{"compound": "bare α-Al2O3(0001)", "system": "surface Al atom (bonded to 3 O, and to N of the adsorbate; 0.6 Å above the adsorbate-free surface's top heavy atom; one of 2 alike) beside reacted SiMe2(NMe2)2 (split into C4H12NSi (on Al and O) and C2H6N (on Al)), coverage 0.73 per nm²", "method": "PBEsol ΔSCF on r2SCAN+rVV10 geometries", "remark": "its lab check passed, but had no case like this; other products may be lower", "EB(Al 2p3/2) − EB(substrate Al 2p3/2) [eV]": -0.67}